Compound; Symmetry; System; Functional; Mean-field Néel temperature by linear response [K]
MnVTe2; R-3m; transition: Néel; r2SCAN linear response, mean field; 259